Calculated properties

r2SCAN on HSE06 geometries predicts that N on O's site next to Si on La's site in hexagonal La2O3 [P-3m1] (charge -1, spin 1/2, on the O site with 4 La at a mean 2.39 Å, about C1 symmetry, nucleus: Si with 3 O at 1.67 to 1.71 Å, 1 N at 1.70 Å and 1 La at 3.16 Å, part of the defect, 3.92 Å from the atom with the most spin) (remark: this charge is never the stable one; the cell is far too small for this state) has a spin-up minus spin-down electron count in the atom's Voronoi cell of 0.004 electrons.
one-shot HSE06 on r2SCAN+rVV10 orbitals and geometries predicts that a free-standing (001) film of 6 cation layers cut from antipolar orthorhombic (Pbca) HfO2 (indexed on a 10.0 × 5.2 × 5.0 Å cell, bare, doped with 1 Al for Hf and 1 interstitial H per 52 Å² cell, dopants in the second cation layer) (remark: the same calculation in r2SCAN+rVV10 missed its lab check; includes a lasting rearrangement of the host; includes a move of the H to the surface) has a segregation energy relative to the film center (negative = favorable) of -1.765 eV per Al.
DD-PBE0 on HSE06 geometries predicts that the Sb_Ge-V_Ge complex in tetragonal GeO2 (charge -2, spin 1/2, about C1 symmetry, nucleus: O with 2 Ge at 1.91 Å, with the most spin) has an isotropic ¹⁷O hyperfine constant A_iso of -56.6 MHz, a uniaxial hyperfine constant b of the oxygen-17 nucleus (A∥ = a + 2b) of -133 MHz and a spin-up minus spin-down electron count in the atom's Voronoi cell of 0.880 electrons.
HSE06 predicts that the Lu_Hf-V_O complex in monoclinic HfO2 [P21/c, #14] (O site, CN = 3 (Hf), d_avg = 2.08 Å, M = 0 μB (q = +1), 1 μB (q = 0), metastable at q = 0) has a mass-weighted structural difference ΔQ = (Σ m_i ΔR_i²)^½ between charge states +1 and 0 of 3.68 amu^½ Å and a largest shift in atomic position between the relaxed +1 and 0 charge states of 0.27 Å.
RPBE predicts that the Σ11 (113)[1-10] symmetric tilt grain boundary in fluorite NiSi2 (pulled along its normal at 0 K with the lateral lattice held, 42-site bicrystal 3.8 Å across at its narrowest with boundaries 12 Å apart, 450 eV cutoff) (remark: not checked against measurements) has a last normal stress before it first gives way of 15.7 GPa.
a mean-field microkinetic model on optB88-vdW//rev-vdW-DF2 (worse than guessing on published processes) gives thermal atomic layer deposition of CoSi2 on Co/Si-terminated CoSi2(110), doses [Co(Me-amd)2], SiH4, H2 in sequence (doses: 10 Pa for 2 s then 100 Pa for 10 s then 100 Pa for 10 s, with 5 s purges, Me-amd: N,N'-dimethylacetamidinate) (remark: this model missed its lab check; the model has no sink for the precursor's carbon, so any that stays limits growth; self-limited growth, with solid Si3N4 favoured) a net Co atom uptake per ALD cycle at 200 °C of 0.42 atoms/nm² and a net Si atom uptake per ALD cycle at 200 °C of 0.84 atoms/nm².
r2SCAN gives ZrSi2 [Cmcm] (C49 structure, axes c < a < b, in tension along [100], other stresses relaxed) (remark: past the first instability in r2SCAN) an ε_trans (⊥ load, ⊥ [010]) at ε_axial = +10% of -2.2 %, an ε_trans (⊥ load, ⊥ [010]) at ε_axial = +12.5% of -2.8 %, an ε_trans (⊥ load, ⊥ [010]) at ε_axial = +15% of -3.3 %, an ε_trans (⊥ load, ⊥ [010]) at ε_axial = +17.5% of -3.9 %, an ε_trans (⊥ load, ⊥ [010]) at ε_axial = +20% of -4.4 % and an ε_trans (⊥ load, ⊥ [010]) at ε_axial = +22.5% of -4.6 %.
LAK on r2SCAN geometries predicts that an H atom (neighbours Ga at 1.63 Å (which has 3 O), In at 1.87 Å (4 O); nearest O at 2.48 and 2.66 Å) at interstitial H (charge -1; as H on metal; nearest metals Ga at 1.6 Å, In at 1.9 Å, Ga at 2.9 Å, Ga at 3.3 Å and In at 3.6 Å) in amorphous indium gallium oxide with an atomic In:Ga ratio of 1:2 (remark: such values missed their lab check, which had only other elements; a learned potential made the glass; usually not the lowest form at this charge) has a ²H quadrupole coupling constant C_Q of 0.078 MHz and an EFG asymmetry parameter η of 0.38.
HSE06 predicts that Cu_Zn in ZnTe (spin magnetic moments of 1 and 0 μB in charge states 0 and -1, respectively) (remark: such energies were too low in their lab check) has a vertical emission energy for radiative electron capture at charge state 0 of 1.95 eV and an E_opt (vertical), hole photoionization to the valence band from charge 0 of 0.29 eV.
r2SCAN gives F_i in fluorite CaF2 (spin magnetic moments of 0 and 1 μB in charge states +1 and 0, respectively) (remark: the spin is unsure; may be a broken-symmetry spin state; one charge would lose its carrier to a band; such values missed their lab check) a relaxation energy in charge state +1, from the equilibrium geometry of charge state 0 of 0.67 eV and a relaxation energy in charge state 0, from the equilibrium geometry of charge state +1 of 2.35 eV.
r2SCAN+rVV10 predicts that a surface Ge atom (bonded to 3 Ge, and to S of the adsorbate; 0.7 Å below the adsorbate-free surface's top heavy atom) beside intact adsorbed MeSH on clean (100) surface of germanium with p(2×2) ordering of buckled dimers (coverage 0.78 × 10¹⁴ cm⁻²) has a lower end of the Ge–Ge bond-length range of 2.47 Å, a longest Ge–Ge bond of 2.56 Å and a Ge–S bond length to the adsorbate of 2.45 Å.
r2SCAN predicts that an O atom (bonded to 3 Ga at 1.81 to 2.10 Å) in amorphous gallium zinc oxide with an atomic Ga:Zn ratio of 5:1 (quenched structure 3, no defects) (remark: such values missed their lab check; a learned potential made the glass) has a nuclear quadrupole coupling constant C_Q of ¹⁷O of 5.11 MHz and an EFG asymmetry parameter η of 0.62.
rev-vdW-DF2//r2SCAN+rVV10 gives the removal of one surface atom as RuI4(g) on I adsorbed on clean Ru(10-10), coverage 13.1 nm⁻² (lateral cell area of 0.92 nm²) (remark: not checked against measurements; a rebuilt layer, which a real surface needn't reach; an upper bound; its electronic state is in doubt; r2SCAN+rVV10's magnetism here may be an artefact) a lowest removal energy found among the sites, with any ligands supplied by the surface of 0.89 eV.
r2SCAN+rVV10 predicts that cubic TaN(100) + 7.8 O/nm² (adsorbed on the bare surface) (lateral cell area of 0.77 nm²) (remark: a rebuilt layer, which a real surface needn't reach; r2SCAN+rVV10's magnetism here may be an artefact; the starting surface has a lower form) has an avg. Bader partial charge, added O on 2 Ta of -1.19 e and a mean O-Ta bond distance for added O coordinated to 2 Ta of 1.938 Å.
G0W0@ωB97X-D3(BJ)//ωB97X-D3(BJ) gives gaseous ZnHPh (name: hydrido(phenyl)zinc) (remark: not checked against measurements) an ionisation energy of occupied level 14, counted from the highest, degenerate levels grouped of 19.2 eV, an ionisation energy of occupied level 15, counted from the highest, degenerate levels grouped of 19.5 eV, an ionisation energy of occupied level 16, counted from the highest, degenerate levels grouped of 23.3 eV and an ionisation energy of occupied level 17, counted from the highest, degenerate levels grouped of 26.1 eV.
ωB97X-D3(BJ) predicts that the pre-reactive complex for gas-phase ligand exchange between SnH2(CH3)2 and BH3 to form SnH3(CH3) and BH2CH3 (S = 0) has an interatomic distance R(Sn-C) for the bond cleaved during the reaction of 2.11 Å, a MBO(Sn–C) for the bond broken during the reaction of 1.08, an interatomic distance R(B-H) for the bond cleaved during the reaction of 1.29 Å, a MBO(B–H) for the bond broken during the reaction of 0.58, a Sn-H internuclear distance for the bond formed in going from reactants to products of 1.92 Å and a Sn-H MBO (bond formed on reaction) of 0.36.